{"formula": "orthorhombic In2Ga3P2As3", "sg": "Imm2", "case": "+1% biaxial strain parallel to (001)", "xc": "HSE06", "computed band gap [eV]": 1.05}
{"formula": "trigonal RuSF", "sg": "P3m1", "xc": "HSE06", "remark": "doubtful", "computed band gap [eV]": 0.27}